With r2SCAN, we obtain for an O atom (bonded to 1 Ga and 3 Zn; 3.54 Å from the defect) at interstitial H (charge +1; as a hydroxyl; nearest metals Zn at 2.3 Å, Zn at 2.4 Å, Ga at 2.5 Å, Zn at 2.8 Å and Zn at 3.0 Å) in amorphous GaZnO_x (Ga/Zn = 1/2) (remark: not checked against measurements; a learned potential made the glass; without the cell's charged background, about 0.2 eV higher per unit of positive charge; with the core hole its sign may differ) an initial-state O 1s binding-energy shift (relative to its element's mean in the defect-free film) of 0.36 eV and an initial-state O 1s binding-energy shift (relative to the same atom without the defect) of 0.06 eV.

Calculations on the gas-phase reaction Ru(cyclo[CHCHCHCHN])(EtCp) + SiH(OSiH3)3 → RuH(cyclo[CHCHCHCHN]) + Si(OSiH3)3(cyclo[C(CH2CH3)CHCHCHCH]) (second reactant: a molecular model of a hydride; surface modeled: silica) with transition-state theory with Eckart tunneling on r2SCAN-D4//ωB97X-D3(BJ) (remark: not checked against measurements; in ωB97M-V at 300 °C it's limited by the products' separation, so only an upper bound) yield a log10 of the rate constant in cm³ molecule⁻¹ s⁻¹ (100 °C, high-pressure limit) of -55.1, a log10 of the rate constant in cm³ molecule⁻¹ s⁻¹ (200 °C, high-pressure limit) of -45.3, a log10 of the rate constant in cm³ molecule⁻¹ s⁻¹ (300 °C, high-pressure limit) of -38.8 and a log10 of the rate constant in cm³ molecule⁻¹ s⁻¹ (400 °C, high-pressure limit) of -34.3.

With HSE06, we obtain for Al on Hf's site next to Ta on Hf's site in HfZrO4 (Pc) (polar orthorhombic phase, Hf and Zr in alternate (001) planes, charge +1, spin 1/2, about C1 symmetry, nucleus: Zr with 7 O at 2.01 to 2.37 Å, 2.37 Å from the atom with the most spin) (remark: the isotropic part is numerically unsure by about 3 MHz; the isotropic part lacks core polarization) an isotropic ⁹¹Zr hyperfine coupling a of 3.87 MHz.

With RPBE + defect scattering theory, we obtain for the N-vacancy pair (N_{i}–V_{Zr}) in tetragonal Al3Zr (#139) (Al3Zr-type structure) (remark: not checked against measurements; another form has nearly the same energy) a residual resistivity in the dilute limit (averaged over directions) of 45.3 μΩ cm per at.%.